Simulation summary

Calculations on tetragonal LuAu₂ (I4/mmm, tetragonal) with r2SCAN yield a D(E_F) with spin-orbit interaction of 0.32 per eV per atom.